Computed values

compound; system; method; remark; result
HCHO on Al-terminated NiAl(100); -; rev-vdW-DF2; this method missed its lab check; "E_ad (negative = bound) -2.72 eV; formation energy referenced to gas-phase CH4, H2O and H2 -0.39 eV"
RhF4 adsorbed on the C-precovered (7.9 nm⁻²), Al/Rh-terminated RhAl(110) surface; 1.01 nm² surface supercell; r2SCAN+rVV10//rev-vdW-DF2; "the same calculation in rev-vdW-DF2 missed its lab check on clean surfaces; the surface itself rearranges; the layer rearranges into a lower form than its reference; the layer has a lower arrangement that the search missed; may include a further rebuilding of the surface; the layer is metastable"; "E_ad (negative = bound) -9.59 eV; E_ads − E_ads(clean surface), positive if weaker -2.75 eV"
cyclo[C(CO)CHCHCHCH]* on Rh(100); -; RPBE//rev-vdW-DF2; the same calculation in rev-vdW-DF2 missed its lab check; "E_ad (negative = bound) -2.25 eV; formation energy referenced to gas-phase H2O, CH4 and H2 7.53 eV"
Zn(C2H5)2 adsorbed on Ru(0001) precovered with 1.3 hfac per nm²; 1.59 nm² cell, hfac: hexafluoroacetylacetonate; optB88-vdW//rev-vdW-DF2; "the same calculation in rev-vdW-DF2 missed its lab check on clean surfaces; an adsorbed state may be short-lived; it may split as it lands"; E_ad (negative = bound) -0.69 eV
C2H4 on hydroxylated wz-ZnO(0001) with 5.6 nm⁻² bridging OH; intact molecule, surface coverage 0.92 nm^-2; rev-vdW-DF2//r2SCAN+rVV10; "not checked against measurements; the slab has an unscreened polarization field; a bond of the surface opens"; energy of adsorption, negative when adsorption is favorable -0.67 eV
AlCl3 adsorbed on Al-terminated RuAl(100) precovered with 2.5 Me-amd per nm²; 1.61 nm² cell, Me-amd: N,N'-dimethylacetamidinate; RPBE//rev-vdW-DF2; "the same calculation in rev-vdW-DF2 missed its lab check on clean surfaces; the layer rearranges into a higher form than its reference, and a lower one may exist"; E_ad (negative = bound) -0.47 eV
SiF3CH3 adsorbed on Co/Si-terminated CoSi2(110); -; rev-vdW-DF2; this method missed its lab check; "E_ad (negative = bound) -0.29 eV; formation energy relative to CH4(g), SiH4(g), HF(g) and H2(g) -4.16 eV"
MoCl4 on Si-terminated tetragonal MoSi2(112) with 16.9 preadsorbed Si atoms/nm²; 1.24 nm² surface supercell; optB88-vdW//rev-vdW-DF2; "the same calculation in rev-vdW-DF2 missed its lab check on clean surfaces; the surface itself rearranges; the layer rearranges into a lower form than its reference; the layer has a lower arrangement that the search missed"; E_ad (negative = bound) -2.91 eV